initially bare Nb(110), after adsorbing 9.8 I per nm², removal of one surface atom as NbI(g), 0.92 nm² cell by RPBE//r2SCAN+rVV10 (remark: not checked against measurements; a rebuilt layer, which a real surface needn't reach; an upper bound) => removal energy at the easiest site found, with any ligands taken from the surface 4.86 eV
GaN (10-10) slab with every top Ga bonded to one OH and every top N to one H, plus 1.0 adsorbed HF per nm², removal of one surface atom as NH3(g), 0.99 nm² cell by r2SCAN+rVV10 (remark: not checked against measurements; a rebuilt layer, which a real surface needn't reach; an upper bound) => removal energy at the easiest site found, with any ligands taken from the surface 0.55 eV
Cl-adsorbed GaAs(110) (θ = 17.7 Cl/nm², initially adsorbate-free surface), removal of one surface atom as AsCl3(g), 1.35 nm² cell by rev-vdW-DF2//r2SCAN+rVV10 (remark: not checked against measurements; a rebuilt layer, which a real surface needn't reach; an upper bound) => removal energy at the easiest site found, with any ligands taken from the surface 0.71 eV
surface obtained by adsorbing 7.5 HCl per nm² on bare a-HfO2, removal of one surface atom as H2O(g), 1.20 nm² cell by HSE06//r2SCAN+rVV10 (remark: not checked against measurements; a rebuilt layer, which a real surface needn't reach; an upper bound; one patch of a glass that a learned potential made) => removal energy at the easiest site found, with any ligands taken from the surface 0.78 eV
initially clean Cu2O(111) with 0.8 adsorbed HCl molecules per nm², removal of one surface atom as CuCl(g), 1.24 nm² cell by r2SCAN+rVV10 (remark: not checked against measurements; a rebuilt layer, which a real surface needn't reach; an upper bound; its electronic state is in doubt) => removal energy at the easiest site found, with any ligands taken from the surface 3.73 eV
initially bare NiSi(010), in the setting Pnma, whose b is the shortest axis, after adsorbing 0.9 N per nm², removal of one surface atom as Ni(g), 1.13 nm² cell by RPBE//r2SCAN+rVV10 (remark: not checked against measurements; a rebuilt layer, which a real surface needn't reach; an upper bound; the starting surface has a lower form) => removal energy at the easiest site found, with any ligands taken from the surface 5.41 eV
Ge(100)-(2×1), with one H on each dimer atom, after adsorbing 2.3 HF per nm², removal of one surface atom as GeF2(g), 1.28 nm² cell by rev-vdW-DF2//r2SCAN+rVV10 (remark: not checked against measurements; a rebuilt layer, which a real surface needn't reach; an upper bound) => removal energy at the easiest site found, with any ligands taken from the surface 1.10 eV
initially unpassivated molybdenum (100) surface with bromine adsorbed to an areal density of 5.1 atoms/nm², removal of one surface atom as Mo(g), 0.79 nm² cell by r2SCAN+rVV10 (remark: not checked against measurements; an upper bound; r2SCAN+rVV10's magnetism here may be an artefact) => removal energy at the easiest site found, with any ligands taken from the surface 6.39 eV
initially unpassivated ruthenium (10-10) surface with bromine adsorbed to an areal density of 6.5 atoms/nm², removal of one surface atom as RuBr4(g), 0.92 nm² cell by r2SCAN+rVV10 (remark: not checked against measurements; an upper bound; its electronic state is in doubt; r2SCAN+rVV10's magnetism here may be an artefact) => removal energy at the easiest site found, with any ligands taken from the surface 9.98 eV
amorphous Si2N2O whose surface holds 1.7 NH2, 3.4 OH and 3.4 NH per nm², following adsorption of 5.1 HCl per nm², removal of one surface atom as NH3(g), 1.18 nm² cell by r2SCAN+rVV10 (remark: not checked against measurements; a rebuilt layer, which a real surface needn't reach; an upper bound; one patch of a glass that a learned potential made; the starting surface has a lower form) => removal energy at the easiest site found, with any ligands taken from the surface 1.64 eV
diamond(111), with one H on each top C atom, after replacing 4.6 H per nm² by F, removal of one surface atom as CF2(g), 0.88 nm² cell by RPBE//r2SCAN+rVV10 (remark: not checked against measurements; an upper bound) => removal energy at the easiest site found, with any ligands taken from the surface 8.12 eV
initially unpassivated tungsten (110) surface with nitrogen adsorbed to an areal density of 7.1 atoms/nm², removal of one surface atom as W(g), 0.85 nm² cell by r2SCAN+rVV10 (remark: not checked against measurements; an upper bound) => removal energy at the easiest site found, with any ligands taken from the surface 8.32 eV